DFT results

Al$_{4}$ZnNi (#141) was studied in DFT-r2SCAN, where its incompressibility equals 102 GPa.

Within DFT-r2SCAN, Zr$_{2}$PS (#160) is found to have an incompressibility of 130 GPa.

Within DFT (LDA), Ca2Pt2Ge (C2/c) is found to have an incompressibility of 92 GPa.

TcIn$_{7}$Hg$_{16}$Ag$_{8}$Se$_{32}$ (#1) was studied in r²SCAN+rVV10, where its incompressibility equals 40 GPa.

Within DFT-r2SCAN, inverse perovskite Dy3InN is found to have an incompressibility of 96 GPa.

Within DFT-r2SCAN, ZrSc$_{3}$Ge$_{3}$ (#161) is found to have an incompressibility of 95 GPa.

V2SiO7 (Pa-3) was studied in DFT-r2SCAN, where its incompressibility equals 70 GPa.

CoCs$_{2}$O$_{3}$ (#63) was studied in r²SCAN+U, where its incompressibility equals 36 GPa.